| Formula | Space group | Method | Refractive index | Birefringence |
|---|---|---|---|---|
| NaLi5Sb2 | P-4m2 | r2SCAN, of the electrons alone, at long wavelengths | 2.928 | 0.005 |
| TlLuF₆ | R-3, No. 148 | r2SCAN, of the electrons alone, at long wavelengths | 1.522 | 0.024 |
| PbBeO₂ | C222₁, No. 20 | r2SCAN, of the electrons alone, at long wavelengths | 2.245 | 0.099 |
| NaCa₄(BO₃)₃ | Ama2, No. 40 | r2SCAN, of the electrons alone, at long wavelengths | 1.721 | 0.043 |
| Co₃RhP₈ | P1, No. 1 | r2SCAN, of the electrons alone, at long wavelengths | 4.635 | 0.183 |
| Ca₂CdP₂ | Cmc2₁, No. 36 | r2SCAN, of the electrons alone, at long wavelengths | 2.884 | 0.056 |